compound  space group  functional  volume [Å3/atom]
Pd₈Sn  No. 139  r2SCAN  15
Sc4Sb3Te  Cmmm  r2SCAN  25